Computed values

With r²SCAN+rVV10, we obtain for C6N6O3 (space group P21) (+1.5% biaxial strain in the (001) plane) an energy relative to the unstrained cell of 0.254 meV/atom and a mean in-plane stress, positive in tension of 0.194 GPa. With DFT (PBEsol), we obtain for zinc-blende CdTe (space group F-43m) (+1.5% shear strain between [001] and [110]) an energy relative to the unstrained cell of 0.477 meV/atom and a shear stress of 0.298 GPa. With PET-OMat-S (machine-learned potential), we obtain for Gd2BiO2 (space group I4/mmm) (+1.5% shear strain between [001] and [100]) an energy relative to the unstrained cell of 0.341 meV/atom and a shear stress of 0.354 GPa. With r2SCAN meta-GGA, we obtain for Ga2In2AsSb3 (space group R-3m, #166) (uniaxial strain ∥ [0001]: -1.5%) an energy relative to the unstrained cell of 0.741 meV/atom and a uniaxial stress, positive in tension of -0.613 GPa. With DFT (PBEsol), we obtain for Ti4Bi2NaCsO12 (space group Amm2, #38) (-1% (001) biaxial strain) an energy relative to the unstrained cell of 1.481 meV/atom and a mean in-plane stress, positive in tension of -1.676 GPa. With Stillinger-Weber (force field), we obtain for Cd4ZnSe5 (space group I-4) (-2.4% biaxial strain in the (001) plane) an energy relative to the unstrained cell of 9.437 meV/atom and a mean in-plane stress, positive in tension of -2.406 GPa. With PET-OMAD-S (machine-learned potential), we obtain for AgZnGaS3 (silver zinc gallium sulfide) (space group Cm, #8) (-1% (001) biaxial strain) an energy relative to the unstrained cell of 1.168 meV/atom and a mean in-plane stress, positive in tension of -0.924 GPa. With DFT (PBEsol), we obtain for AuCuCs2Cl2Br4 (space group I4/mmm, #139) (uniaxial strain ∥ [100]: -1%) an energy relative to the unstrained cell of 0.207 meV/atom and a uniaxial stress, positive in tension of -0.202 GPa. With DFT-LDA, we obtain for scheelite-type calcium molybdate (space group I4_1/a, #88) (+2% (001) biaxial strain, out-of-plane dimension fixed) an energy relative to the unstrained cell of 7.048 meV/atom and a mean in-plane stress, positive in tension of 4.347 GPa. Calculations on CuInSn intermetallic (space group F-43m, #216) (uniaxial strain ∥ [100]: -1%) with PET-MAD-S 1.6 (machine-learned potential) yield an energy relative to the unstrained cell of 0.456 meV/atom and a uniaxial stress, positive in tension of -0.642 GPa. With DFT (PBEsol), we obtain for α-cristobalite germanium dioxide (uniaxial strain ∥ [100]: -1%) an energy relative to the unstrained cell of 0.233 meV/atom and a uniaxial stress, positive in tension of -0.403 GPa. Calculations on Fe4Si3Ge3 (space group C222, #21) (uniaxial strain ∥ [001]: +1.5%) with CHGNet 0.3.0+D3(BJ) (machine-learned potential) yield an energy relative to the unstrained cell of 1.049 meV/atom and a uniaxial stress, positive in tension of 1.777 GPa.